Relaxed structures from a DFT study of an N vacancy near the interface of pseudomorphic Al0.5Ga0.5N on GaN(0001)

They can include metastable forms and reference structures, such as a clean host or a free molecule. Learned potentials proposed many of the starting structures, and made any amorphous part.

A periodic cell (Al80Ga240N319, net moment 1 μB), relaxed in HSE06:
639
Lattice="12.7344 11.0283 0 -12.7344 11.0283 0 0 0 25.6158" pbc="T T T"
N 0.005 1.843 0.726
N -4.774 4.598 0.679
N -1.587 4.6 0.726
N 1.593 4.599 0.685
N 4.779 4.601 0.729
N 6.368 7.349 0.678
N -6.368 7.354 0.681
N -3.179 7.357 0.726
N 0.002 7.355 0.686
N 3.189 7.357 0.725
N -11.138 10.113 0.726
N -7.959 10.111 0.682
N -4.771 10.113 0.728
N -1.589 10.11 0.685
N 1.597 10.113 0.725
N 4.779 10.112 0.677
N 7.969 10.114 0.718
N 11.145 10.111 0.679
N -9.55 12.869 0.683
N -6.363 12.871 0.729
N -3.183 12.866 0.684
N 0.005 12.868 0.728
N 3.181 12.868 0.677
N 6.375 12.873 0.718
N 9.554 12.869 0.678
N -4.775 15.623 0.683
N -1.587 15.624 0.727
N 1.591 15.624 0.681
N 4.779 15.627 0.724
N -3.179 18.382 0.724
N 0 18.381 0.681
N 3.187 18.384 0.726
Ga -3.186 3.677 1.332
Ga 0.008 3.683 1.348
Ga 3.182 3.677 1.338
Ga -4.778 6.434 1.333
Ga -1.584 6.44 1.348
Ga 1.592 6.436 1.34
Ga -9.544 9.195 1.348
Ga -6.37 9.19 1.335
Ga -3.176 9.196 1.35
Ga 0.001 9.191 1.34
Ga 3.193 9.197 1.342
Ga 6.372 9.187 1.321
Ga 9.562 9.194 1.344
Ga -7.962 11.947 1.336
Ga -1.593 11.946 1.338
Ga 11.141 11.947 1.332
Ga -11.135 11.953 1.348
Ga 4.775 11.953 1.321
Ga 7.969 11.953 1.341
Ga -3.186 14.703 1.336
Ga 3.18 14.704 1.333
Ga 6.376 14.712 1.343
Ga -4.777 17.46 1.333
Ga -1.584 17.465 1.348
Ga 1.589 17.46 1.334
Ga 4.782 17.467 1.347
Ga -0.001 20.217 1.333
Ga 4.781 6.44 1.351
Ga 1.6 11.95 1.35
Ga -4.769 11.953 1.35
Ga -6.361 14.711 1.351
Ga 0.008 14.707 1.35
N -3.182 3.68 3.293
N 0.007 3.683 3.304
N 3.186 3.681 3.3
N -4.774 6.438 3.295
N -1.587 6.439 3.304
N 1.6 6.443 3.304
N 4.776 6.443 3.309
N -9.546 9.194 3.304
N -6.366 9.193 3.297
N -3.177 9.196 3.306
N 0.01 9.195 3.304
N 3.199 9.2 3.297
N 6.384 9.187 3.277
N 9.563 9.191 3.299
N -1.589 11.948 3.3
N 1.6 11.943 3.309
N 11.146 11.949 3.293
N -11.137 11.952 3.304
N -7.959 11.95 3.298
N -4.772 11.953 3.307
N 4.78 11.964 3.277
N 7.968 11.952 3.296
N -6.367 14.712 3.308
N -3.183 14.704 3.298
N 0.006 14.701 3.308
N 3.184 14.706 3.294
N 6.374 14.714 3.298
N -4.774 17.461 3.295
N -1.586 17.461 3.304
N 1.592 17.461 3.296
N 4.779 17.465 3.303
N 0.004 20.218 3.295
Ga 0.003 1.842 3.931
Ga -4.77 4.601 3.932
Ga -1.589 4.599 3.931
Ga 1.597 4.603 3.937
Ga 4.775 4.605 3.94
Ga -6.365 7.356 3.934
Ga -3.182 7.356 3.932
Ga 0.004 7.356 3.937
Ga 3.189 7.371 3.944
Ga 6.372 7.355 3.932
Ga -11.14 10.112 3.931
Ga -7.956 10.113 3.935
Ga -4.774 10.112 3.933
Ga -1.584 10.112 3.938
Ga 1.61 10.105 3.944
Ga 4.801 10.124 3.891
Ga 7.97 10.112 3.921
Ga 11.15 10.112 3.932
Ga -9.547 12.872 3.937
Ga -6.367 12.871 3.935
Ga -3.179 12.868 3.938
Ga 0.007 12.862 3.94
Ga 3.188 12.869 3.931
Ga 6.375 12.874 3.921
Ga 9.557 12.871 3.93
Ga -4.772 15.626 3.937
Ga -1.589 15.621 3.934
Ga 1.595 15.624 3.935
Ga 4.777 15.625 3.929
Ga -3.18 18.38 3.93
Ga 0.004 18.382 3.935
Ga 3.184 18.382 3.931
N 4.842 10.148 5.829
N 0.004 1.844 5.891
N -4.771 4.603 5.89
N -1.59 4.599 5.89
N 1.595 4.608 5.894
N 4.771 4.616 5.903
N -6.368 7.355 5.893
N -3.184 7.357 5.891
N -0.002 7.353 5.893
N 3.186 7.395 5.92
N 6.368 7.354 5.89
N -11.14 10.112 5.891
N -7.958 10.114 5.894
N -4.774 10.113 5.893
N -1.581 10.108 5.895
N 1.629 10.091 5.92
N 7.982 10.114 5.879
N 11.152 10.112 5.89
N -9.549 12.875 5.895
N -6.369 12.875 5.895
N -3.179 12.865 5.896
N 0.014 12.852 5.903
N 3.185 12.864 5.89
N 6.383 12.882 5.879
N 9.559 12.871 5.888
N -4.774 15.625 5.895
N -1.587 15.616 5.894
N 1.593 15.621 5.894
N 4.775 15.624 5.889
N -3.181 18.378 5.891
N 0.001 18.38 5.893
N 3.182 18.381 5.891
Ga -3.181 3.679 6.523
Ga 0.002 3.683 6.525
Ga 3.183 3.685 6.529
Ga -4.775 6.438 6.525
Ga -1.594 6.435 6.527
Ga 1.593 6.448 6.53
Ga 4.766 6.458 6.545
Ga -9.55 9.191 6.525
Ga -6.367 9.193 6.526
Ga -3.181 9.194 6.527
Ga 0.011 9.186 6.53
Ga 6.394 9.196 6.503
Ga 9.562 9.19 6.522
Ga -1.587 11.944 6.529
Ga 1.607 11.927 6.545
Ga 11.148 11.95 6.523
Ga -11.141 11.951 6.525
Ga -7.959 11.952 6.527
Ga -4.777 11.952 6.527
Ga 4.793 11.967 6.503
Ga 7.967 11.951 6.516
Ga -6.373 14.716 6.529
Ga -3.183 14.704 6.527
Ga 0.005 14.693 6.529
Ga 3.185 14.701 6.524
Ga 6.372 14.712 6.522
Ga -4.776 17.463 6.525
Ga -1.59 17.456 6.525
Ga 1.592 17.459 6.525
Ga 4.774 17.462 6.524
Ga 0.005 20.218 6.525
Ga 3.283 9.249 6.554
N -3.19 3.673 8.481
N -0.009 3.672 8.486
N 3.177 3.682 8.486
N -4.784 6.433 8.483
N -1.612 6.426 8.486
N 1.559 6.42 8.481
N 4.706 6.501 8.508
N -9.554 9.188 8.485
N -6.374 9.19 8.483
N -3.197 9.191 8.487
N -0.03 9.172 8.481
N 6.381 9.189 8.46
N 9.552 9.186 8.482
N -11.144 11.947 8.486
N -1.594 11.942 8.487
N 1.614 11.854 8.508
N 7.961 11.946 8.476
N 11.141 11.944 8.481
N -7.963 11.951 8.484
N -4.784 11.955 8.488
N 4.781 11.959 8.46
N -6.389 14.728 8.49
N -3.19 14.704 8.485
N 0.006 14.674 8.489
N 3.176 14.687 8.482
N 6.365 14.703 8.482
N -4.792 17.464 8.482
N -1.595 17.45 8.486
N 1.587 17.453 8.483
N 4.768 17.455 8.485
N 0 20.214 8.482
Ga 4.737 10.087 8.987
Ga -0.005 1.834 9.118
Ga -4.779 4.595 9.115
Ga -1.602 4.59 9.12
Ga 1.583 4.59 9.12
Ga 4.747 4.632 9.123
Ga -0.024 7.341 9.121
Ga -6.375 7.351 9.115
Ga -3.197 7.351 9.12
Ga 6.347 7.361 9.113
Ga -11.146 10.108 9.119
Ga -7.963 10.112 9.116
Ga -4.787 10.113 9.119
Ga -1.604 10.107 9.121
Ga 7.96 10.111 9.113
Ga 11.143 10.106 9.115
Ga 0.015 12.825 9.123
Ga 3.18 12.843 9.113
Ga -9.553 12.871 9.118
Ga -6.378 12.88 9.119
Ga -3.185 12.867 9.118
Ga 6.37 12.863 9.113
Ga 9.551 12.865 9.113
Ga -4.782 15.628 9.117
Ga -1.59 15.608 9.118
Ga 1.59 15.613 9.117
Ga 4.767 15.613 9.116
Ga -3.192 18.374 9.115
Ga -0.003 18.376 9.115
Ga 3.177 18.376 9.118
Ga 3.071 7.441 9.165
Ga 1.61 9.969 9.165
N 4.741 10.089 10.992
N -0.009 1.832 11.079
N -4.782 4.591 11.073
N -1.603 4.589 11.081
N 1.583 4.592 11.078
N 4.765 4.595 11.081
N -3.197 7.348 11.081
N -0.012 7.347 11.08
N 3.168 7.338 11.122
N 6.36 7.349 11.069
N -6.373 7.351 11.073
N -11.151 10.106 11.079
N -7.964 10.11 11.074
N -4.787 10.108 11.08
N -1.6 10.106 11.078
N 1.57 10.104 11.122
N 7.945 10.104 11.072
N 11.137 10.107 11.072
N -9.555 12.868 11.075
N -6.376 12.867 11.079
N -3.186 12.865 11.075
N -0.007 12.858 11.081
N 3.177 12.862 11.069
N 6.356 12.855 11.072
N 9.546 12.863 11.07
N -4.779 15.624 11.074
N -1.598 15.617 11.078
N 1.589 15.62 11.073
N 4.766 15.617 11.076
N -3.192 18.375 11.075
N -0.003 18.378 11.072
N 3.175 18.376 11.078
Ga -3.194 3.67 11.716
Ga -0.008 3.672 11.708
Ga 3.174 3.675 11.72
Ga -4.788 6.427 11.717
Ga -1.604 6.428 11.71
Ga 1.57 6.423 11.733
Ga 4.772 6.43 11.712
Ga -9.555 9.189 11.705
Ga -6.377 9.187 11.716
Ga -3.194 9.189 11.708
Ga -0.022 9.179 11.733
Ga 3.173 9.185 11.714
Ga 6.34 9.189 11.685
Ga 9.543 9.188 11.701
Ga -11.146 11.946 11.706
Ga -7.967 11.946 11.717
Ga -4.781 11.948 11.706
Ga -1.6 11.942 11.72
Ga 1.586 11.947 11.712
Ga 4.761 11.924 11.686
Ga 7.954 11.944 11.701
Ga 11.134 11.942 11.715
Ga -6.373 14.706 11.704
Ga -3.191 14.701 11.716
Ga -0.003 14.7 11.704
Ga 3.177 14.696 11.714
Ga 6.36 14.697 11.702
Ga -4.785 17.461 11.714
Ga -1.596 17.459 11.703
Ga 1.584 17.456 11.715
Ga 4.77 17.458 11.704
Ga -0.008 20.214 11.715
N -3.221 3.655 13.684
N 0.024 3.69 13.663
N 3.147 3.657 13.687
N -4.813 6.412 13.684
N -1.57 6.447 13.665
N 1.55 6.411 13.697
N 4.802 6.448 13.666
N -9.525 9.206 13.66
N -6.404 9.171 13.684
N -3.161 9.206 13.663
N -0.041 9.167 13.697
N 3.211 9.207 13.667
N 6.324 9.174 13.663
N 9.574 9.206 13.656
N -7.994 11.929 13.684
N -1.628 11.927 13.687
N 4.739 11.919 13.663
N 11.107 11.927 13.683
N -11.117 11.963 13.661
N -4.751 11.964 13.661
N 1.616 11.965 13.666
N 7.984 11.962 13.655
N -6.342 14.721 13.66
N -3.219 14.686 13.684
N 0.025 14.719 13.659
N 3.149 14.682 13.681
N 6.391 14.717 13.657
N -4.811 17.444 13.681
N 1.557 17.441 13.683
N -1.566 17.477 13.658
N 4.8 17.476 13.659
N -0.036 20.198 13.683
Ga -0.004 1.836 14.279
Al -4.784 4.59 14.264
Ga -1.597 4.592 14.281
Al 1.584 4.59 14.271
Ga 4.773 4.594 14.281
Al -6.375 7.349 14.265
Al -0.012 7.347 14.275
Ga -3.19 7.351 14.281
Ga 3.18 7.35 14.279
Al 6.36 7.353 14.26
Ga -11.146 10.108 14.278
Al -7.966 10.107 14.265
Ga -4.78 10.11 14.28
Al -1.602 10.107 14.271
Ga 1.587 10.109 14.279
Al 4.769 10.106 14.265
Ga 7.951 10.107 14.269
Al 11.135 10.106 14.263
Al -9.557 12.864 14.266
Ga -6.37 12.867 14.279
Al -3.19 12.865 14.266
Ga -0.003 12.866 14.281
Al 3.18 12.86 14.26
Ga 6.361 12.861 14.269
Al 9.543 12.862 14.263
Al -4.782 15.622 14.264
Ga -1.594 15.623 14.277
Al 1.586 15.619 14.263
Ga 4.773 15.621 14.276
Ga -3.186 18.38 14.276
Al -0.006 18.377 14.264
Ga 3.181 18.379 14.278
N 0.024 1.852 16.238
N -4.813 4.574 16.16
N -1.568 4.609 16.239
N 1.555 4.573 16.166
N 4.8 4.61 16.239
N -6.404 7.332 16.162
N -0.039 7.331 16.169
N 6.331 7.335 16.158
N -3.16 7.367 16.239
N 3.208 7.367 16.238
N -11.118 10.124 16.237
N -7.996 10.089 16.162
N -4.752 10.125 16.238
N -1.63 10.09 16.166
N 1.616 10.124 16.238
N 4.74 10.09 16.161
N 7.982 10.123 16.23
N 11.106 10.088 16.16
N -9.587 12.846 16.163
N -3.22 12.847 16.163
N 3.15 12.845 16.158
N 9.514 12.845 16.16
N -6.342 12.882 16.238
N 0.024 12.882 16.239
N 6.39 12.88 16.23
N -4.812 15.604 16.161
N -1.567 15.639 16.236
N 1.556 15.602 16.16
N 4.8 15.638 16.235
N -3.158 18.396 16.235
N -0.036 18.36 16.16
N 3.208 18.396 16.236
Ga -3.198 3.668 16.805
Al 0.001 3.677 16.803
Ga 3.171 3.669 16.807
Ga -4.79 6.426 16.805
Al -1.593 6.434 16.804
Ga 1.579 6.426 16.807
Al 4.777 6.436 16.799
Al -9.549 9.192 16.801
Ga -6.381 9.184 16.806
Al -3.184 9.192 16.803
Ga -0.014 9.184 16.807
Al 3.185 9.192 16.8
Ga 6.355 9.184 16.805
Al 9.551 9.192 16.797
Al -11.141 11.949 16.801
Ga -7.972 11.941 16.806
Al -4.774 11.95 16.802
Ga -1.605 11.942 16.807
Al 1.594 11.949 16.799
Ga 4.763 11.94 16.805
Al 7.959 11.948 16.796
Ga 11.129 11.94 16.804
Al -6.365 14.707 16.802
Ga -3.197 14.699 16.805
Al 0.002 14.706 16.801
Ga 3.171 14.696 16.803
Al 6.368 14.704 16.797
Ga -4.789 17.456 16.803
Al -1.59 17.463 16.8
Ga 1.579 17.454 16.804
Al 4.777 17.463 16.8
Ga -0.013 20.211 16.804
N 0.031 3.695 18.697
N -1.561 6.452 18.698
N 4.808 6.453 18.695
N -9.519 9.21 18.695
N -3.153 9.21 18.698
N 3.216 9.21 18.695
N 9.582 9.21 18.692
N -11.111 11.966 18.696
N -4.744 11.967 18.697
N 1.624 11.967 18.695
N 7.99 11.966 18.692
N -6.335 14.724 18.696
N 0.032 14.724 18.695
N 6.399 14.723 18.693
N -1.56 17.481 18.694
N 4.807 17.48 18.695
N -3.218 3.657 18.764
N 3.15 3.657 18.766
N -4.81 6.414 18.765
N 1.558 6.414 18.767
N -6.401 9.172 18.765
N -0.034 9.172 18.767
N 6.334 9.172 18.764
N -7.993 11.929 18.765
N -1.626 11.929 18.766
N 4.742 11.929 18.764
N 11.109 11.928 18.763
N -3.217 14.686 18.765
N 3.15 14.685 18.763
N -4.809 17.443 18.763
N 1.558 17.443 18.764
N -0.034 20.2 18.763
Ga 0.006 1.842 19.334
Al -4.784 4.591 19.332
Ga -1.586 4.599 19.335
Al 1.584 4.591 19.334
Ga 4.782 4.6 19.334
Al -6.375 7.349 19.333
Al -0.008 7.349 19.334
Al 6.36 7.349 19.332
Ga -3.178 7.357 19.336
Ga 3.19 7.357 19.334
Ga -11.137 10.114 19.334
Al -7.967 10.106 19.334
Ga -4.77 10.114 19.336
Al -1.6 10.106 19.335
Ga 1.598 10.114 19.334
Al 4.768 10.106 19.332
Ga 7.965 10.114 19.332
Al 11.135 10.105 19.331
Al -9.558 12.863 19.334
Ga -6.361 12.871 19.335
Al -3.191 12.863 19.334
Ga 0.006 12.871 19.334
Al 3.176 12.863 19.332
Ga 6.374 12.87 19.332
Al 9.543 12.862 19.331
Al -4.783 15.62 19.333
Ga -1.586 15.628 19.334
Al 1.584 15.62 19.332
Ga 4.781 15.627 19.332
Ga -3.177 18.385 19.332
Al -0.008 18.377 19.332
Ga 3.19 18.385 19.334
N -4.811 4.576 21.225
N 1.557 4.576 21.227
N -6.403 7.333 21.226
N -0.036 7.333 21.227
N 6.332 7.332 21.225
N -7.995 10.09 21.227
N -1.627 10.09 21.228
N 4.74 10.09 21.225
N 11.108 10.089 21.224
N -9.586 12.847 21.227
N -3.219 12.847 21.227
N 3.148 12.847 21.225
N 9.516 12.847 21.224
N -4.811 15.603 21.226
N 1.556 15.604 21.225
N -0.035 18.361 21.225
N 0.03 1.856 21.296
N -1.562 4.613 21.297
N 4.805 4.613 21.296
N -3.154 7.371 21.297
N 3.214 7.37 21.295
N -11.113 10.127 21.295
N -4.746 10.128 21.297
N 1.622 10.127 21.295
N 7.989 10.127 21.293
N -6.337 12.885 21.297
N 0.03 12.884 21.295
N 6.397 12.885 21.293
N -1.562 15.641 21.296
N 4.805 15.642 21.294
N -3.153 18.398 21.294
N 3.213 18.399 21.295
Ga -3.194 3.671 21.862
Al 0.005 3.68 21.866
Ga 3.173 3.671 21.865
Ga -4.786 6.428 21.863
Al -1.587 6.437 21.866
Ga 1.581 6.428 21.864
Al 4.78 6.437 21.864
Al -9.546 9.194 21.865
Ga -6.378 9.185 21.864
Al -3.179 9.194 21.867
Ga -0.01 9.185 21.864
Al 3.188 9.194 21.864
Ga 6.357 9.185 21.861
Al 9.557 9.193 21.863
Ga -7.969 11.942 21.865
Ga -1.602 11.942 21.865
Ga 4.765 11.943 21.861
Ga 11.132 11.942 21.862
Al -11.137 11.951 21.866
Al -4.771 11.951 21.867
Al 1.596 11.951 21.864
Al 7.965 11.951 21.862
Al -6.362 14.708 21.866
Ga -3.194 14.699 21.865
Al 0.005 14.708 21.865
Ga 3.173 14.7 21.862
Al 6.372 14.709 21.863
Ga -4.785 17.456 21.863
Al -1.587 17.465 21.864
Ga 1.581 17.456 21.863
Al 4.78 17.465 21.864
Ga -0.01 20.213 21.863
N -3.216 3.659 23.821
N 0.037 3.699 23.762
N 3.151 3.659 23.824
N -4.808 6.416 23.822
N 1.559 6.416 23.824
N -1.555 6.456 23.762
N 4.811 6.455 23.759
N -9.514 9.212 23.761
N -6.4 9.173 23.823
N -3.147 9.213 23.762
N -0.033 9.172 23.824
N 3.22 9.212 23.76
N 6.336 9.172 23.82
N 9.589 9.211 23.758
N -7.992 11.93 23.824
N -1.624 11.929 23.825
N 4.743 11.93 23.82
N 11.111 11.929 23.821
N -11.106 11.969 23.761
N -4.739 11.97 23.762
N 1.627 11.969 23.759
N 7.997 11.97 23.756
N -6.331 14.726 23.762
N -3.216 14.686 23.824
N 0.036 14.725 23.761
N 3.15 14.687 23.821
N 6.404 14.728 23.758
N -4.807 17.442 23.822
N 1.559 17.443 23.822
N -1.555 17.482 23.76
N 4.811 17.484 23.76
N -0.032 20.2 23.822
Ga 0.007 1.843 24.389
Al -4.777 4.596 24.396
Ga -1.585 4.601 24.389
Al 1.59 4.596 24.4
Ga 4.782 4.601 24.391
Al 6.365 7.35 24.395
Al -6.37 7.352 24.398
Ga -3.177 7.358 24.39
Al -0.002 7.353 24.401
Ga 3.191 7.357 24.388
Ga -11.136 10.114 24.389
Al -7.962 10.109 24.399
Ga -4.769 10.114 24.391
Al -1.593 10.109 24.401
Ga 1.599 10.114 24.388
Al 4.774 10.109 24.394
Ga 7.968 10.114 24.383
Al 11.142 10.109 24.396
Al -9.553 12.867 24.399
Ga -6.361 12.872 24.391
Al -3.186 12.865 24.4
Ga 0.007 12.87 24.391
Al 3.18 12.866 24.395
Ga 6.376 12.873 24.383
Al 9.55 12.867 24.395
Al -4.778 15.622 24.399
Ga -1.585 15.627 24.39
Al 1.589 15.623 24.398
Ga 4.782 15.628 24.387
Ga -3.176 18.384 24.388
Al -0.002 18.379 24.397
Ga 3.19 18.385 24.389
